DFT results

| compound | space group | theory | calculated direct band gap [eV] |
|---|---|---|---|
| MoO6W | Amm2 | GW (G₀W₀@PBE) | 2.592 |